gaseous Ru(SiHCl2)F4 by ωB97M-V//ωB97X-D3(BJ) (remark: a species has a lower, rearranged form) => ground-state spin multiplicity 4
gaseous WH2Br3 by ωB97M-V//ωB97X-D3(BJ) => ground-state spin multiplicity 2
gaseous CuF(hfac)⁺, cation of: fluoro(hexafluoroacetylacetonato)copper by ωB97M-V//ωB97X-D3(BJ) (remark: a ground state's spin is unsure) => ground-state spin multiplicity 3
gaseous Co(SiHCl2)(acac), acac: acetylacetonate by ωB97M-V//ωB97X-D3(BJ) => ground-state spin multiplicity 4
gaseous VEt3(OH)⁻, anion of: triethyl(hydroxo)vanadium by ωB97M-V//ωB97X-D3(BJ) => ground-state spin multiplicity 3
gaseous Mn(CF3)(CO)4⁺, cation of: tetracarbonyl(trifluoromethyl)manganese by ωB97M-V//ωB97X-D3(BJ) (remark: a ground state's spin is unsure) => ground-state spin multiplicity 2